Crystal  System  Theory  Calculated gap of the thin slab with its surface states (before the step) [eV]  Highest occupied level of the slab (before the step, relative to vacuum) [eV]  Lowest unoccupied level of the slab (before the step, relative to vacuum) [eV]  Calculated gap of the thin slab with its surface states (with the products adsorbed) [eV]
low-cristobalite SiO2(101) carrying 4.9 single silanol (≡Si–OH) sites per nm²  etch step (*O)2HfF2 + HF(g) → (*O)HfF3 + *OH (HF breaking the Hf-O back bond; once the site has reacted with 1 HF; Hf in place of the reacting Si atom; the site also has a dative bond to *OH), cell area 1.63 nm²  HSE06-D3(BJ)//r²SCAN+rVV10  7.62  -9.23  -1.62  7.57